Calculated properties

orthorhombic CsCuCdS2 in Cmme (lattice fixed to that of CsCuCdSe2) was studied in DFT (r2SCAN), where its mean distance to the nearest neighbour equals 2.569 Å and its mean distance from the S site to its first shell of neighbours equals 2.159 Å.

MgCd2O3 in P-3m1 (+1.5% biaxial strain in the (0001) plane, other dimensions held) was studied in DFT (r2SCAN), where its mean distance to the nearest neighbour equals 2.273 Å, its shortest distance from Mg to its first shell of neighbours equals 2.194 Å and its longest distance from Mg to its first shell of neighbours equals 2.194 Å.

Within hybrid DFT (HSE06), LiAgGa2S4 in I-42m (+2.4% biaxial strain in the (001) plane, other dimensions held) is found to have a mean distance to the nearest neighbour of 2.377 Å, a shortest distance from Ag to its first shell of neighbours of 2.575 Å and a longest distance from Ag to its first shell of neighbours of 2.575 Å.

rhombohedral Sc2Ir3Ga in R-3m (lattice fixed to that of Y2Ir3Ga) was studied in DFT (r2SCAN), where its mean distance to the nearest neighbour equals 2.690 Å and its mean distance from the Sc site to its 16 nearest neighbours equals 3.168 Å.

tetragonal HfTa2WO10 in P4mm (+3.6% [110]/[001] shear strain) was studied in hybrid DFT (HSE06), where its mean distance to the nearest neighbour equals 1.841 Å, its shortest distance from Ta to its first shell of neighbours equals 1.801 Å and its longest distance from Ta to its first shell of neighbours equals 1.902 Å.

Within DFT (r2SCAN), rhombohedral SrPtZn2 in R-3m (lattice fixed to that of SrPtAl2) is found to have a mean distance to the nearest neighbour of 2.757 Å and a mean distance from the Zn site to its 6 nearest neighbours of 2.625 Å.

Within DFT (r2SCAN), orthorhombic In4GaAsSb4 in Imm2 ((001) biaxial strain, ε∥ = +2.4%, ε⊥ = 0) is found to have a mean distance to the nearest neighbour of 2.786 Å, a shortest distance from Sb to its first shell of neighbours of 2.742 Å and a longest distance from Sb to its first shell of neighbours of 2.862 Å.

Within DFT (r2SCAN), tetragonal RhIn6 in P4/mmm (lattice fixed to that of NiIn6) is found to have a mean distance to the nearest neighbour of 2.843 Å and a mean distance from the Rh site to its 8 nearest neighbours of 2.729 Å.

orthorhombic SnO in Pmn21 (+1.2% [100]/[001] shear strain) was studied in r²SCAN+rVV10, where its mean distance to the nearest neighbour equals 2.118 Å, its shortest distance from O to its first shell of neighbours equals 2.118 Å and its longest distance from O to its first shell of neighbours equals 2.129 Å.

Within DFT (r2SCAN), hexagonal TaRh3 in P63/mmc (lattice fixed to that of WRh3) is found to have a mean distance to the nearest neighbour of 2.678 Å and a mean distance from the Ta site to its 12 nearest neighbours of 2.714 Å.

Within DFT (r2SCAN), tetragonal Al2GeTe in I-42d (+1.5% [100]/[001] shear strain) is found to have a mean distance to the nearest neighbour of 2.520 Å, a shortest distance from Al to its first shell of neighbours of 2.445 Å and a longest distance from Al to its first shell of neighbours of 2.757 Å.

triclinic AlIn3P2AsSb in P1 (uniaxial strain ∥ [010]: +2%, transverse dimensions constant) was studied in hybrid DFT (HSE06), where its mean distance to the nearest neighbour equals 2.514 Å, its shortest distance from As to its first shell of neighbours equals 2.511 Å and its longest distance from As to its first shell of neighbours equals 2.694 Å.

baddeleyite-type HfO2 (+1.5% [100]/[010] shear strain) was studied in DFT (r2SCAN), where its mean distance to the nearest neighbour equals 2.073 Å, its shortest distance from O to its first shell of neighbours equals 2.030 Å and its longest distance from O to its first shell of neighbours equals 2.263 Å.

Within DFT (r2SCAN), cubic TaRhNi4 in F-43m ((001) biaxial strain, ε∥ = +1.5%, ε⊥ = 0) is found to have a mean distance to the nearest neighbour of 2.469 Å, a shortest distance from Rh to its first shell of neighbours of 2.737 Å and a longest distance from Rh to its first shell of neighbours of 2.881 Å.

Within DFT (r2SCAN), Cs3RbI4 in Cmmm (on the lattice of Cs3RbBr4) is found to have a mean distance to the nearest neighbour of 3.570 Å and a mean distance from the I site to its 6 nearest neighbours of 3.613 Å.

Within DFT (r2SCAN), monoclinic SnHfSi2O8 in C2/m (lattice fixed to that of SnGeSi2O8) is found to have a mean distance to the nearest neighbour of 1.786 Å and a mean distance from the Hf site to its 6 nearest neighbours of 1.998 Å.

Within DFT (r2SCAN), orthorhombic TiGeSi in Cmmm (lattice fixed to that of WGeSi) is found to have a mean distance to the nearest neighbour of 2.628 Å and a mean distance from the Ti site to its 10 nearest neighbours of 2.666 Å.

rock-salt PbSe in Fm-3m (+2.25% shear strain between [110] and [001]) was studied in r²SCAN+rVV10, where its mean distance to the nearest neighbour equals 3.070 Å, its shortest distance from Se to its first shell of neighbours equals 3.070 Å and its longest distance from Se to its first shell of neighbours equals 3.070 Å.

orthorhombic BaAu2P4 in Fddd ((010) biaxial strain, ε∥ = +2%, ε⊥ = 0) was studied in hybrid DFT (HSE06), where its mean distance to the nearest neighbour equals 2.429 Å, its shortest distance from Au to its first shell of neighbours equals 2.380 Å and its longest distance from Au to its first shell of neighbours equals 2.380 Å.

Within DFT (r2SCAN), orthorhombic ordered Ga0.8Al0.2Sb in Imm2 (+4.5% [001]/[010] shear strain) is found to have a mean distance to the nearest neighbour of 2.635 Å, a shortest distance from Sb to its first shell of neighbours of 2.630 Å and a longest distance from Sb to its first shell of neighbours of 2.700 Å.

rhombohedral CsIO3 in R3m (lattice fixed to that of RbIO3) was studied in hybrid DFT (HSE06), where its mean distance to the nearest neighbour equals 2.071 Å and its mean distance from the Cs site to its 12 nearest neighbours equals 3.271 Å.

Within DFT (r2SCAN), rutile NbO2 in P42/mnm (lattice fixed to that of MoO2) is found to have a mean distance to the nearest neighbour of 1.991 Å and a mean distance from the Nb site to its 6 nearest neighbours of 2.029 Å.

cubic HgAl2 in Fm-3m (lattice fixed to that of AuAl2) was studied in DFT (r2SCAN), where its mean distance to the nearest neighbour equals 2.603 Å and its mean distance from the Hg site to its 8 nearest neighbours equals 2.603 Å.

Within DFT (r2SCAN), cubic ordered Mg0.25Cd0.75 in Pm-3m (lattice fixed to that of MgIn3) is found to have a mean distance to the nearest neighbour of 3.248 Å and a mean distance from the Cd site to its 12 nearest neighbours of 3.248 Å.